Computed values

crystal & space group & system & functional & near-Fermi-level density of states (DOS, window half-width ≈ 0.4 eV) [states/eV per atom] \\
\hline
Au$_{2}$InPd$_{7}$Sn$_{2}$ & Cm, No. 8 & - & DFT-PBEsol & 0.432 \\
Ag$_{3}$Zn$_{8}$ & C2/m, No. 12 & - & DFT-PBEsol & 0.240 \\
Cd$_{2}$Si$_{2}$PAs$_{3}$ & Cm, No. 8 & ordering with P1 symmetry, 50% of pairs unlike & LAK & 0.089 \\
Ta$_{3}$Nb$_{4}$Co$_{6}$ & R$\bar{3}$m, No. 166 & - & optB86b-vdW & 1.054 \\